Q: What does HSEsol give for the (100) Mg5Zn4 surface (space group I4/mmm) (13.1 Å thick layer) (remark: doubtful: it includes the strain energy of another functional's geometry)?
A: The E_surf is 0.8 J/m2.

Q: What does PBE0-1/3 give for BaMgTe2O7 (space group Ama2)?
A: The calculated largest spacing between adjacent energy levels near the Fermi level is 5.488 eV and the calculated energy gap between occupied and unoccupied states is 5.488 eV.

Task: estimate the TASK result for the (101) Rb2PdBr4Cl2 surface (space group I4/mmm) (17.6 Å thick layer).
Answer: conduction band minimum below the vacuum level 5.3 eV

Q: What does r2SCAN give for the (010) Sn3Ge2Si surface (space group Cm) (H-terminated 8.6 Å slab)?
A: The nucleus-to-nucleus film thickness excluding hydrogen atoms is 6.503 Å and the minimum pair distance r_min (H atoms omitted) is 2.384 Å.